R32 Ni3Se2(10-11) on F-43m GaAs(110) by r²SCAN+rVV10 with HSE06 band edges (remark: this method failed a lab check: a barrier's change between two metals on one substrate) -> electron Schottky barrier 0.469 eV, hole Schottky barrier 0.837 eV
ZnS0.6875Te0.3125–ZnSe heterointerface (substrate: ZnSe(110)) by HSE06 + SOC -> CBM of the second layer relative to the first layer -0.0233 eV, VBM of the first layer relative to the second layer 0.386 eV, theoretical band gap of the first layer 1.96 eV, theoretical band gap of the second layer 2.32 eV
AuZn(110) [Pm-3m]/CdCN2(01-12) [R-3m] by r²SCAN+rVV10 with HSE06 band edges (remark: this method failed a lab check: a barrier's change between two metals on one substrate) -> electron Schottky barrier 2.16 eV, hole Schottky barrier 1.44 eV
bilayer with SnSe2 on top of SnS by r²SCAN+rVV10 (remark: unreliable, as it has next to no gap) -> binding energy Eb 18.4 meV/Å², interlayer distance 3.29 angstrom, interface dipole energy 0.579 eV
PbI2(0001) [P6_3mc] [4H polytype] covered by V5Si3(110) [I4/mcm] by r²SCAN+rVV10 -> minimum interfacial distance 2.73 angstrom, interface dipole potential -0.0359 eV
C54 titanium digermanide by DFT-r2SCAN -> enthalpy of formation -0.39 eV per atom
V2GaC(0001) [P6_3/mmc] covered by YSi(001) [Cmcm], coincidence cell 3 by r²SCAN+rVV10 -> W_sep 2.98 J m⁻², minimum interfacial distance 2.47 angstrom, work function difference (film minus the substrate) -1.67 eV
In0.0625Al0.6875Ga0.25Sb–GaAs0.0625Sb0.9375 heterointerface (substrate: GaAs0.0625Sb0.9375(001)) by HSE06 + SOC -> CBM of the second layer relative to the first layer -0.458 eV, VBM of the first layer relative to the second layer -0.236 eV, theoretical band gap of the first layer 1.26 eV, theoretical band gap of the second layer 0.561 eV
TaN(100) [Fm-3m] covered by Rh(100) [Fm-3m] by r²SCAN+rVV10 -> W_sep 4.44 J m⁻², minimum interfacial distance 2.29 angstrom, work function difference (film minus the substrate) 2.12 eV
SrSn0.75Ge0.25O3–K0.5Ag0.5Ta0.75Sb0.25O3 heterointerface (substrate: K0.5Ag0.5Ta0.75Sb0.25O3(001)) by a dielectric-dependent hybrid + SOC -> VBM of the first layer relative to the second layer -0.281 eV, theoretical band gap of the first layer 3.99 eV, theoretical band gap of the second layer 3.87 eV
CaBr2(010) [Pnnm] covered by CsS(101) [Immm], coincidence cell 2 by r²SCAN+rVV10 -> W_sep 0.0953 J m⁻², minimum interfacial distance 3.85 angstrom, interface dipole potential -0.378 eV
bilayer with GeI2 on top of ZrS3 by r²SCAN+rVV10 -> binding energy Eb 12.9 meV/Å², interlayer distance 3.54 angstrom, interface dipole energy -0.0159 eV